Computed values

Crystal  Space group  Theory  Result
Cr-Rh-Ir compound CrRh2Ir  No. 123  r²SCAN  Cr spin moment magnitude (with SOC) 2.74 μ_B
strontium rhodium iridium oxide (Sr2RhIrO8)  No. 2  r²SCAN  Rh spin moment magnitude (with SOC) 0.81 μ_B
strontium plutonium oxide (Sr6PuO8)  No. 225  r2SCAN+U  Pu spin moment magnitude (with SOC) 3.40 μ_B; total spin magnetic moment with spin-orbit coupling 3.85 μB per formula unit
tantalum tungsten oxide (TaWO5)  No. 15  r2SCAN+U  W spin moment magnitude (with SOC) 0.40 μ_B